Crystal	Case	Functional	Remark	Thermodynamic charge-state transition energy (+1/0) measured from the valence band top of 4H-SiC [eV]	Thermodynamic charge-state transition energy (0/-1) measured from the valence band top of 4H-SiC [eV]
Si vacancy near the interface of a SiO₂ layer on 4H-SiC(112̄0)	d = 0.7 Å into 4H-SiC (interface 2), bonds to 3 C + 1 O	TASK	one site in one model; a metastable level in HSE06; the defect moves or rebonds away from this site; includes a wider rearrangement of the stack; its rebonding leaves an atom further out short of a bond; a broken-symmetry spin state; the same calculation in HSE06 missed its lab check	2.18	1.23